Calculated properties

r2SCAN+rVV10 run on a-HfO2 (6.7 OH/nm²), inhibitor layer of HCOOH (bound by HCOOH + OH* → CHO2* + H2O), surface cell area 1.19 nm², 0.8 molecules nm⁻² (remark: one patch of a glass that a learned potential made) finished: mean length of the O-Hf bonds to the surface = 2.29 Å, mean length of the C-Hf bonds to the surface = 2.64 Å, mean Bader charge of a molecule's largest adsorbed fragment = -0.76 e, change in the cell's dipole moment from the uninhibited surface (positive if its positive end points outward) = 0.14 e Å